HgBeO2 [P4_12_12] / r2SCAN+rVV10 / theoretical E_g^dir: 1.45 eV
Cs2MnTe2 [Ibam] / HSE06 / theoretical E_g^dir: 3.35 eV
ScSe2 [C2/m] / r2SCAN+rVV10 / theoretical E_g^dir: 1.04 eV
Ca3LaAlAs4 [P2_1/c] / r2SCAN / theoretical E_g^dir: 0.41 eV
LiAlTe2 [I-42d] / HSE06 / theoretical E_g^dir: 3.08 eV
LiGa2AsS2 [I-4m2] / HSE06 / theoretical E_g^dir: 2.02 eV
CaZnZrS4 [P4_122] / r2SCAN / theoretical E_g^dir: 1.01 eV
Li5NbO4 [C2/c] / r2SCAN / theoretical E_g^dir: 0.20 eV